Compound & System & Functional & Remark & Ti 2p3/2 core-level binding energy relative to E$_F$ (calibrated against one experimental peak) [eV] \\
\hline
bare, unpassivated (100) TiN & surface Ti atom (bonded to 5 N, and to N of the adsorbate; 0.1 Å below the adsorbate-free surface's top heavy atom) beside intact adsorbed trimethyl(pyrrolidino)silane, surface concentration Γ = 0.86 nm⁻² & r²SCAN ΔSCF on r²SCAN+rVV10 geometries & its lab check passed, but had no case like this; its calibration, in a metal, may not carry over & 454.90 \\